Simulation summary

According to HSE06 with spin–orbit coupling, the AlAs1−xSbx (x = 0.625)/AlSb heterojunction, (001) orientation, at the in-plane lattice constant of GaSb has a conduction band offset of AlSb with respect to AlAs0.375Sb0.625 of 0.271 eV, a valence band offset of AlAs0.375Sb0.625 with respect to AlSb of -0.142 eV, a calculated band gap of AlAs0.375Sb0.625 of 1.326 eV and a calculated band gap of AlSb of 1.456 eV.
According to r2SCAN+rVV10 with HSE06 band edges, F-43m ScPdSb(110) on F-43m GaN(110) has a valence band offset of ScPdSb with respect to GaN of 2.20 eV and a conduction band offset of ScPdSb with respect to GaN of -0.40 eV.